DFT results

## Ti5Si3 (P63/mcm), interstitial O
DFT (r2SCAN) results
binding energy of an extra oxygen atom to the host lattice: 5.75 eV
volume occupied by a single inserted O atom: -2.9 Å³
difference in total cell magnetic moment (with minus without one interstitial O atom): 0.00 Bohr magnetons

## D022 TiAl3, interstitial oxygen atom (O_i)
DFT (r2SCAN) results
binding energy of an extra oxygen atom to the host lattice: 2.23 eV
volume occupied by a single inserted O atom: 6.6 Å³
difference in total cell magnetic moment (with minus without one interstitial O atom): 0.00 Bohr magnetons

## VS (P63/mmc), interstitial oxygen atom (O_i)
DFT (r2SCAN) results
binding energy of an extra oxygen atom to the host lattice: 0.47 eV
volume occupied by a single inserted O atom: 9.7 Å³
difference in total cell magnetic moment (with minus without one interstitial O atom): 0.00 Bohr magnetons

## 3R-YCuO2, oxygen interstitial (O_i)
DFT (r2SCAN) results
binding energy of an extra oxygen atom to the host lattice: 0.82 eV
volume occupied by a single inserted O atom: 3.2 Å³
difference in total cell magnetic moment (with minus without one interstitial O atom): 2 Bohr magnetons
magnitude of the volume change on inserting one O atom: 3.21 Å³

## Zr3Zn3N (Fd-3m), interstitial oxygen atom (O_i)
DFT-PBEsol results
binding energy of an extra oxygen atom to the host lattice: 5.25 eV
volume occupied by a single inserted O atom: 0.5 Å³
difference in total cell magnetic moment (with minus without one interstitial O atom): 0.00 Bohr magnetons

## InN (F-43m), interstitial O
DFT (r2SCAN) results
binding energy of an extra oxygen atom to the host lattice: -0.91 eV
volume occupied by a single inserted O atom: 10.8 Å³
difference in total cell magnetic moment (with minus without one interstitial O atom): 0.00 Bohr magnetons

## orthorhombic LaFeO3 (Pnma), interstitial O
r²SCAN+U results
binding energy of an extra oxygen atom to the host lattice: -1.53 eV
volume occupied by a single inserted O atom: 10.9 Å³
difference in total cell magnetic moment (with minus without one interstitial O atom): 0.00 Bohr magnetons
magnitude of the volume change on inserting one O atom: 10.91 Å³

## Ta6Al7 (R-3m), interstitial oxygen atom (O_i)
DFT (r2SCAN) results
binding energy of an extra oxygen atom to the host lattice: 2.48 eV
volume occupied by a single inserted O atom: 9.4 Å³
difference in total cell magnetic moment (with minus without one interstitial O atom): 0.00 Bohr magnetons

## orthoferrite TbFeO3, oxygen interstitial (O_i)
r²SCAN+U results
remark: 4f moments left out
binding energy of an extra oxygen atom to the host lattice: -1.65 eV
volume occupied by a single inserted O atom: 10.6 Å³
difference in total cell magnetic moment (with minus without one interstitial O atom): 0.00 Bohr magnetons
magnitude of the volume change on inserting one O atom: 10.63 Å³

## orthorhombic MgSiN2 (Pna21), interstitial O
DFT (r2SCAN) results
binding energy of an extra oxygen atom to the host lattice: -0.68 eV
volume occupied by a single inserted O atom: 9.2 Å³
difference in total cell magnetic moment (with minus without one interstitial O atom): 0.00 Bohr magnetons

## Cd5ZnO6 (C2/m), oxygen interstitial (O_i)
DFT (r2SCAN) results
binding energy of an extra oxygen atom to the host lattice: -1.28 eV
volume occupied by a single inserted O atom: 14.5 Å³
difference in total cell magnetic moment (with minus without one interstitial O atom): 0.00 Bohr magnetons

## PdGe64 (R-3m), interstitial O
DFT (r2SCAN) results
remark: with the framework broken
binding energy of an extra oxygen atom to the host lattice: 1.59 eV

## alpha-NiS (P63/mmc), interstitial O
DFT (r2SCAN) results
remark: may include the filling of a band, for that concentration alone, with a doubt in its output, with the framework broken
binding energy of an extra oxygen atom to the host lattice: -2.77 eV

## Fe4AlSi3 (P4/mmm), interstitial oxygen atom (O_i)
DFT-PBEsol results
binding energy of an extra oxygen atom to the host lattice: -0.21 eV
volume occupied by a single inserted O atom: 9.2 Å³
difference in total cell magnetic moment (with minus without one interstitial O atom): 0.00 Bohr magnetons

## Cu7Ge (Fm-3m), interstitial O
DFT (r2SCAN) results
binding energy of an extra oxygen atom to the host lattice: -0.03 eV
volume occupied by a single inserted O atom: 12.3 Å³
difference in total cell magnetic moment (with minus without one interstitial O atom): 0.00 Bohr magnetons

## ScZr3N (Pm-3m), interstitial O
DFT (r2SCAN) results
binding energy of an extra oxygen atom to the host lattice: 5.69 eV
volume occupied by a single inserted O atom: 1.2 Å³
difference in total cell magnetic moment (with minus without one interstitial O atom): 0.00 Bohr magnetons

## CoAl4 (Cmmm), interstitial oxygen atom (O_i)
DFT (r2SCAN) results
remark: with a doubt in its output
binding energy of an extra oxygen atom to the host lattice: 3.64 eV

## Ti3NbC2 (R-3m), interstitial oxygen atom (O_i)
DFT (r2SCAN) results
binding energy of an extra oxygen atom to the host lattice: 6.28 eV
volume occupied by a single inserted O atom: -0.1 Å³
difference in total cell magnetic moment (with minus without one interstitial O atom): 0.00 Bohr magnetons

## Sc8C4N (R-3m), interstitial O
DFT (r2SCAN) results
binding energy of an extra oxygen atom to the host lattice: 6.72 eV
volume occupied by a single inserted O atom: -6.0 Å³
difference in total cell magnetic moment (with minus without one interstitial O atom): -0.03 Bohr magnetons

## HfTa2C2 (Immm), interstitial O
DFT (r2SCAN) results
binding energy of an extra oxygen atom to the host lattice: 4.03 eV
volume occupied by a single inserted O atom: -0.1 Å³
difference in total cell magnetic moment (with minus without one interstitial O atom): 0.00 Bohr magnetons

## V8C7 (P4332), interstitial oxygen atom (O_i)
DFT-PBEsol results
binding energy of an extra oxygen atom to the host lattice: 2.27 eV
volume occupied by a single inserted O atom: 1.4 Å³
difference in total cell magnetic moment (with minus without one interstitial O atom): 0.00 Bohr magnetons

## Nb3AlC (Cmcm), interstitial O
DFT (r2SCAN) results
binding energy of an extra oxygen atom to the host lattice: 2.77 eV
volume occupied by a single inserted O atom: 6.7 Å³
difference in total cell magnetic moment (with minus without one interstitial O atom): 0.00 Bohr magnetons

## orthorhombic Ag3Sn, interstitial oxygen atom (O_i)
DFT (r2SCAN) results
binding energy of an extra oxygen atom to the host lattice: 0.65 eV
volume occupied by a single inserted O atom: 13.5 Å³
difference in total cell magnetic moment (with minus without one interstitial O atom): 0.00 Bohr magnetons

## Mg4ZrN4 (P-1), interstitial O
DFT (r2SCAN) results
remark: with the framework broken
binding energy of an extra oxygen atom to the host lattice: 2.97 eV